Calculations on the reaction O-WCl4* + BEt3 → O-WEtCl3* + BEt2Cl (ligand swap with a co-reactant; following O-H* + WCl5 → O-WCl4* + HCl; the grafted W is bonded to one O and one OH of the surface) on OH-terminated α-cristobalite SiO2(101), 4.9 single SiOH/nm² (slab model with a 1.63 nm² lateral cell) with r2SCAN+rVV10 (remark: not checked against measurements; the reference surface relaxed to a lower form) yield a precursor-state adsorption energy before reaction (negative = bound) of -0.61 eV, a reaction energy from separated reactants to separated products of 0.09 eV, a reaction energy for the lowest-energy site found, between separated reactants and separated products of -0.02 eV, a reaction energy from separated reactants to adsorbed products, before desorption of -0.18 eV and a desorption energy of the gaseous product of 0.27 eV.
With HSE06, we obtain for W replacing Hf in HfO2 (space group Pca21) (charge +1, spin 1/2, about C1 symmetry, nucleus: Hf with 7 O at 2.03 to 2.30 Å, 3.93 Å from the atom with the most spin) (remark: the electron may be partly the host's own) a Voronoi atomic spin population ρ of 0.005 electrons and a d-projected spin magnetization within the atom's PAW sphere of 0.004 electrons.
With PW6B95-D3(BJ)//ωB97X-D3(BJ), we obtain for gas-phase silyl group transfer between VOCl3 and SiHCl3 producing VO(SiCl3)Cl2 and HCl (remark: not checked against measurements; a species has a lower, rearranged form) a ΔH_rxn at 298 K of 101.6 kJ/mol.
With rev-vdW-DF2, we obtain for carbon adatom on nitrogen-precovered iridium (111) (3.9 × 10¹⁴ N atoms/cm²) (slab area 1.03 × 10⁻¹⁴ cm² per cell) a minimum adsorbate–surface C–Ir distance of 1.94 Å.